First-principles data

r2SCAN+rVV10 gives α-SnO an elastic constant C33 of 40.45 GPa, an elastic constant C44 of 31.89 GPa and a Poisson's ratio (Hill average) of 0.219.

PBE gives LaSiGeTaO8 (I-4m2, No. 119) an elastic constant C33 of 436.9 GPa, an elastic constant C44 of 13.89 GPa, a highest zone-centre vibration of the computed cell of 851.3 cm⁻¹ and a Poisson's ratio (Hill average) of 0.383.

PBEsol predicts that La2YLuO6 (P3m1, No. 156) has an elastic constant C33 of 153.6 GPa, an elastic constant C44 of 71.37 GPa, a Poisson's ratio (Hill average) of 0.377, a longitudinal speed of sound in a polycrystal of 4.989 km/s, a transverse speed of sound in a polycrystal of 2.216 km/s and an elastic Debye temperature of 305.6 K.

PBEsol predicts that Sc3In2GaN6 (P3m1) has an elastic constant C33 of 126.7 GPa, an elastic constant C44 of 63.45 GPa, a highest zone-centre vibration of the computed cell of 655.7 cm⁻¹ and an energy of mixing from ScInN2 and ScGaN2 in the P3m1 structure of 14.47 meV/atom.

PBE predicts that Ga6P3As2Sb (P3m1, No. 156) has an elastic constant C33 of 133.5 GPa, an elastic constant C44 of 36.51 GPa, a Poisson's ratio (Hill average) of 0.238 and a Vickers hardness (empirical estimate) of 6.053 GPa.

PBEsol gives LaRu3B2 (P6/mmm, No. 191) an elastic constant C33 of 368.9 GPa, an elastic constant C44 of 102.8 GPa, a Poisson's ratio (Hill average) of 0.303, a longitudinal speed of sound in a polycrystal of 6.178 km/s, a transverse speed of sound in a polycrystal of 3.287 km/s and an elastic Debye temperature of 461.5 K.

LDA predicts that Na2Li2Ta3NbO12 (R3) has an elastic constant C33 of 249.2 GPa, an elastic constant C44 of 77.35 GPa, a highest zone-centre vibration of the computed cell of 933.6 cm⁻¹, a Poisson's ratio (Hill average) of 0.240, a longitudinal speed of sound in a polycrystal of 5.920 km/s and a transverse speed of sound in a polycrystal of 3.464 km/s.

r²SCAN gives Sn4S5Te3 (R3m) an elastic constant C33 of 66.25 GPa, an elastic constant C44 of 16.85 GPa, a highest zone-centre vibration of the computed cell of 302.9 cm⁻¹, a Poisson's ratio (Hill average) of 0.289, a longitudinal speed of sound in a polycrystal of 3.470 km/s and a transverse speed of sound in a polycrystal of 1.890 km/s.